First-principles data

- Cu2AsBr (P3m1), +1.5% uniaxial strain along [11-20]: PBE cell volume per atom 21.2 Å^3/atom